DFT results

Q: What does HSE06 on r2SCAN+rVV10 geometries give for ZrO₂ (polar orthorhombic Pca2₁) doped with Pr on 6.25% of the cation sublattice and charge-balanced by vacancies on 1.56% of O sites (stress-free, one quasi-random Zr30Pr2O63 cell, lowest unconstrained path found for polarization reversal in 32 formula units) (remark: 4f levels left out)?
A: The calculated bandgap energy (at the transition state) is 5.10 eV.

Q: What does HSE06 on r2SCAN+rVV10 geometries give for wurtzite AlN doped with O (6.25% of anion sites), charge-compensated by cation vacancies (2.08% of cation sites) ((0001) film at -3% biaxial strain, Al47N45O3 cell, uniform polarization reversal through the layered hexagonal structure)?
A: The calculated bandgap energy (at the transition state) is 5.10 eV.

Q: What does HSE06 on r2SCAN+rVV10 geometries give for Mg and Si co-doped wurtzite GaN (16.7% and 16.7% of cation sites, respectively) ((0001) film at +2% biaxial strain, one quasi-random Ga32Mg8Si8N48 cell, lowest unconstrained path found for polarization reversal in 48 formula units)?
A: The calculated bandgap energy (at the transition state) is 3.01 eV.

Q: What does HSE06 on r2SCAN+rVV10 geometries give for perovskite-type SrHfO₃ co-doped on the Hf sublattice with 1 Mg and 1 W per 8 formula units (lowest arrangement found, stress-free, space group P-1) (remark: not checked against measurements)?
A: The calculated bandgap energy is 3.57 eV.

Task: estimate the HSE06 on r2SCAN+rVV10 geometries result for (Be, Ti)-codoped AlN in the rocksalt structure (4.17% and 4.17% of cation sites, respectively) (stress-free, one quasi-random Al44Be2Ti2N48 cell) (remark: this method missed its lab check).
Answer: calculated bandgap energy (counting any defect levels) 3.02 eV

Q: What does HSE06 give for anion-substituted t-phase HfO₂ (P42/nmc) with 1.56% N and 1.56% H on anion sites (stress-free, Hf32O62NH cell) (remark: not checked against measurements)?
A: The calculated bandgap energy (counting any defect levels) is 5.47 eV.

Q: What does HSE06 on r2SCAN+rVV10 geometries give for polar orthorhombic (Pca21) HfO2 with In on 6.25% of the cation sites and compensating vacancies on 1.56% of the O sites ((001) film at 0% biaxial strain, one quasi-random Hf30In2O63 cell, uniform polarization reversal with oxygen crossing the cation planes, through Pbcm)?
A: The calculated bandgap energy (at the transition state) is 5.00 eV.